Simulation summary

DD-RSH-CAM predicts that a chlorine interstitial (Cl(i)) in 2H-WSe2 [P63/mmc] has a (+/−) charge transition level above the VBM of 0.30 eV and a (+/−) charge transition level below the CBM of 1.22 eV.
r2SCAN with HSE06 band edges predicts that a barium-for-rubidium substitution (Ba(Rb)) in RbNaZn2P2 [P-3m1] (remark: further charges may be stable) has a no. of unpaired electrons for defect charge +1 of 0.00 and a no. of unpaired electrons for defect charge 0 of 1.
r2SCAN with HSE06 band edges predicts that a nitrogen-for-oxygen substitution (N(O)) in Mg2OSe [Pmmn] has a (0/−) charge transition level above the VBM of 1.08 eV and a (0/−) charge transition level below the CBM of 2.49 eV.
r2SCAN with HSE06 band edges predicts that a vacancy on the oxygen sublattice (V(O)) in ordered Hf0.875Ti0.125O2 [P1] (site 1a at 0.36 0.12 0.3, in the growth that favours it most) (remark: further charges may be stable) has a formation energy ΔE_f with the Fermi level at the center of the bandgap of -0.32 eV.
r2SCAN+rVV10 predicts that FeVTe2 [Pmna] has a calculated E_g^SOC of 0.07 eV.
r2SCAN predicts that the (101) surface of ScSn2 [I41/amd] (ending in Sc over Sn, Sn, Sc and Sn) has a surface energy of 0.95 J/m2.
r2SCAN with HSE06 band edges gives S on N's site in Hf3O3N2 [Cm] (site 2a at 0.82 0 0.06) a no. of unpaired electrons for defect charge +1 of 0.00, a no. of unpaired electrons for defect charge 0 of 1, a no. of unpaired electrons for defect charge -2 of 1 and a no. of unpaired electrons for defect charge -3 of 0.00.
r2SCAN with HSE06 band edges predicts that a sulfur antisite on the zinc site (S(Zn)) in 15R-ZnS (site 3a at 0 0 0) has a no. of unpaired electrons for defect charge +2 of 0.00, a no. of unpaired electrons for defect charge +1 of 1, a no. of unpaired electrons for defect charge 0 of 0.00, a no. of unpaired electrons for defect charge -1 of 1 and a no. of unpaired electrons for defect charge -2 of 0.00.
r2SCAN gives a dilute Fe dopant in HfAl4C4 [P-3m1] (remark: it replaces Al; with a chemical potential of -0.39 eV for the replaced atom) an enthalpy of dissolution of the solute from its elemental form of 1.49 eV.
HSE06 predicts that the rhenium–nitrogen complex (Re(W)–N(S)) in tungstenite (WS2) [P63/mmc] has a total magnetisation (charge state 0) of 0 Bohr magnetons.
r2SCAN gives V(O) migration in CaO (q = +2) (remark: not checked against measurements) a migration energy for a nearest-neighbour jump of 3.39 Å of 1.86 eV.
r2SCAN predicts that a dilute Fe dopant in ZrCu4Ag [F-43m] (remark: it replaces Cu; with a chemical potential of -0.18 eV for the replaced atom) has an enthalpy of dissolution of the solute from its elemental form of 0.54 eV.
r2SCAN with HSE06 band edges gives Mn on Mo's site in Al2Mo3O12 [Pbcn] (site 8d at 0.15 0.1 0.38) an emission FWHM at 300 K for hole capture in charge state -1 of 0.66 eV.
HSE06 predicts that a (102)-oriented surface of MgCdZn2Te4 [I-42m] (top layer MgCdZn2Te4, then MgCdZn2Te4, from the bulk band edges) has a conduction band minimum below the vacuum level of 3.58 eV.
r2SCAN+rVV10 gives the (10-12) surface of SrMg2As2 [P-3m1] (ending in As over Mg) an out-of-plane displacement of outer arsenic atoms (positive away from the slab centre) of -0.06 Å.
r2SCAN predicts that an electron trapped by its own lattice distortion in Ba2HfO4 [I4/mmm] (remark: no self-trapped carrier was found) has an energy gain of the trapped state over the delocalized state of 0.00 eV.